First-principles data

PBEsol on rescaled r2SCAN geometries gives Ta2N in P-3m1 (remark: not checked against measurements) a bulk ballistic conductance per unit area along [11-20] at 300 K of 0.692 ×10¹⁵ S/m².

PBEsol on rescaled r2SCAN geometries gives trigonal Pd2Al3 in #164 (remark: not checked against measurements) a bulk ballistic conductance per unit area along [1-100] at 300 K of 0.570 ×10¹⁵ S/m².

RPBE on rescaled r2SCAN geometries predicts that tetragonal Ta2Si in #140 (remark: not checked against measurements) has a bulk ballistic conductance per unit area along [100] at 300 K of 0.401 ×10¹⁵ S/m².

PBEsol on rescaled r2SCAN geometries predicts that tetragonal Os2Al3 in #139 (remark: not checked against measurements) has a bulk ballistic conductance per unit area along [110] at 300 K of 0.579 ×10¹⁵ S/m².

PBEsol on rescaled r2SCAN geometries predicts that VSi2 in P6222 (remark: not checked against measurements) has a bulk ballistic conductance per unit area along [11-2-3] at 300 K of 0.469 ×10¹⁵ S/m².

RPBE on rescaled r2SCAN geometries gives tetragonal Al3Hf in #139 (D0₂₂ phase) (remark: not checked against measurements) a bulk ballistic conductance per unit area along [010] at 300 K of 0.510 ×10¹⁵ S/m².

PBEsol on rescaled r2SCAN geometries gives cubic HfN in #225 (remark: not checked against measurements) a bulk ballistic conductance per unit area along [001] at 300 K of 1.08 ×10¹⁵ S/m².

PBEsol on rescaled r2SCAN geometries gives hexagonal Ti in #194 (remark: not checked against measurements) a bulk ballistic conductance per unit area along [11-20] at 300 K of 0.653 ×10¹⁵ S/m².